Calculated properties

Q: What does GGA-PBEsol give for V3W2 (space group R-3m) (remark: without LO-TO splitting)?
A: The highest phonon wavenumber at q = 0 (without LO–TO splitting) is 282 cm^-1.

Task: estimate the GGA-PBEsol result for CaNbO3 (space group R3c).
Answer: compression modulus 166 GPa

Task: estimate the GGA-PBEsol result for Y2PTe (space group C2/m).
Answer: atomic volume 25 A^3/atom

Q: What does r2SCAN0 give for Ag2O3 (space group Fdd2) ((100) in-plane biaxial strain of -2%)?
A: The calculated band gap E_g is 2.9 eV.

Task: estimate the r²SCAN result for PtPbPO6 (space group P312).
Answer: lowest zone-center optical phonon frequency (negative if imaginary) 86.90 cm^-1

Q: What does DD-r2SCANH give for Mg3CdO4 (space group Pmmm) (on the lattice of Mg3ZnO4)?
A: The calculated band gap E_g is 5.3 eV.

Q: What does HSE12s give for TiIrPt2 (space group P4/mmm)?
A: The density of states within about 0.2 eV of the Fermi energy is 0.499 states/eV per atom and the mean carrier speed at the Fermi energy is 4.436 10⁵ m/s.

Task: estimate the r²SCAN result for MgSeS (space group Cm).
Answer: maximum zone-centre phonon frequency ω_max of the modelled cell 404.4 cm^-1 and mixing enthalpy with respect to R-3m MgSe2 and R-3m MgS2 19.26 meV/atom